{"compound": "ordered ScIn1.5Ga1.5", "space_group": "Pmmm", "method": "DFT-r2SCAN", "interband ε2 (0.5 eV)": 51, "interband ε2 (0.75 eV)": 24, "interband ε2 (1 eV)": 36, "interband ε2 (1.25 eV)": 37, "interband ε2 (1.5 eV)": 42, "interband ε2 (2 eV)": 32}
{"compound": "C2H3InO5", "space_group": "I-42d", "method": "r²SCAN+rVV10", "electron mass (in the ab plane) [m_e]": 5.0, "electron mass (along c) [m_e]": 2.2}
{"compound": "Sc6O5", "space_group": "C2/m", "method": "DFT-r2SCAN", "resistivity times mean free path along worst axis [×10⁻¹⁶ Ω m²]": 20.6}
{"compound": "CsAsP2O8", "space_group": "P-3", "method": "r²SCAN shifted to the HSE06 gap", "onset of direct absorption at 1 per μm [eV]": 5.73, "theoretical onset above band gap [eV]": 0.26, "onset of direct absorption at 10 per μm [eV]": 5.87, "direct absorption at 589 nm [per μm]": 0.00, "efficiency of an ideal solar cell 0.5 μm thick by direct absorption [%]": 0.0}
{"compound": "Rb3VF6", "space_group": "P-1", "method": "r²SCAN+U", "site moments (V) [μB]": 1.54}
{"compound": "KCmS4", "space_group": "P4/nbm", "method": "DFT-r2SCAN", "band centre from the valence band top (filled shells, S 3p) [eV]": -3.30}
{"compound": "InCsO", "space_group": "Cmce", "method": "r²SCAN+rVV10", "nearest neighbours (In–O) [Å]": 2.13, "nearest neighbours (Cs–O) [Å]": 2.99}
{"compound": "Zn2AuNb", "space_group": "P4/mmm", "method": "DFT-r2SCAN", "resistivity times mean free path along worst axis [×10⁻¹⁶ Ω m²]": 17.5}
{"compound": "V4HgTe8", "space_group": "F-43m", "method": "r²SCAN+rVV10", "states at the Fermi level per eV per atom of its element (Hg 5d)": 0.006, "states at the Fermi level per eV per atom of its element (V 3d)": 0.73, "states at the Fermi level per eV per atom of its element (Te 5s)": 0.002, "states at the Fermi level per eV per atom of its element (Te 5p)": 0.12}
{"compound": "Sr3CoIrO6", "space_group": "C2/c", "method": "r²SCAN+U", "magnetisation [T]": 0.31}
{"compound": "ZnFe2", "space_group": "I4_1/amd", "method": "DFT-r2SCAN", "mean Bader charge (Fe) [e]": 0.05, "mean Bader charge (Zn) [e]": -0.11}
{"compound": "Fr2HgF6", "space_group": "Fm-3m", "method": "DFT-r2SCAN", "field gradient Vzz (Fr) [×10²¹ V/m²]": 0.00, "field gradient Vzz (F) [×10²¹ V/m²]": 20.3, "field gradient's asymmetry (F)": 0.00}